{"formula": "ordered Rb₀.₅K₀.₅Sn₂", "sg": "No. 8", "xc": "DFT (r2SCAN)", "remark": "only rough, in a semimetal", "plasma frequency anisotropy ωp,mid/ωp,max along the principal axes": 0.75}